Computed values

Within r²SCAN+U, the sodium actinium tungsten oxide NaAc2WO6 [R-3] is found to have a spontaneous magnetization of 0.083 T.